Simulation summary

With DFT (PBEsol), we obtain for the band of the symmetric N-H stretch of weakly hydrogen-bonded NH2 bonded to Si (one mode per cell) at the reacting site after the step N-H* + Hf(NMe2)4 → N-Hf(NMe2)3* + HNMe2 on β-Si3N4(10-10) with 4.5 NH2 and 4.5 NH per nm² (1.3 nm² cell) (remark: the product may have lower forms) a mean length of the stretching bonds of 1.030 Å.
Calculations on rhenium substituting for gallium in beta-Ga$_{2}$O$_{3}$ in No. 12 (Ga site, CN = 6 (O), d$_{avg}$ = 2.00 Å, M = 1 μB (q = +3), 2 μB (q = +2)) with HISS (remark: this method missed its lab check) yield a transition level above valence band (+3/+2) of 1.42 eV and a transition level below conduction band (+3/+2) of 3.97 eV.